formula, symmetry, system, theory, frequency below which heat is carried (50%) [cm-1], frequency below which heat is carried (90%) [cm-1]
NiCr2S4, "C2/m, #12", absolute temperature 600 K, r2SCAN, 74, 178
Ba2InO3Cl, "P4/nmm, #129", absolute temperature 300 K, r2SCAN, 48, 280